Computed values

diamond cubic Si (space group Fd-3m), Sb on Si's site next to Zn on Si's site, charge 0, spin 1/2, about Cs symmetry, nucleus: Si with 4 Si at 2.35 to 2.36 Å, 3.79 Å from the atom with the most spin, mean of 2 alike, the lower in isotropic coupling's size of 2 such; hybrid DFT (HSE06) (remark: probably depends on the cell's size; the isotropic part lacks core polarization); isotropic ²⁹Si hyperfine coupling a -4.88 MHz; axial ²⁹Si hyperfine coupling b (A∥ = a + 2b) -2.44 MHz